Computed values

Q: What does RPBE//r2SCAN+rVV10 give for the ligand transfer O* + COF2 → O-COF* + F*, which hands F to a top Si atom (originally bonded to 4 O) on amorphous SiO$_2$ with 1.4 free OH per nm² (periodic surface cell, 1.45 nm² in area) (remark: not checked against measurements; one patch of a glass that a learned potential made; the site is in a strained three-membered ring; the surface is metastable, as it has a lower form)?
A: The adsorption energy before reaction (negative if bound) is 0.08 eV and the reaction energy (from the separated reactants to the product) is -1.41 eV.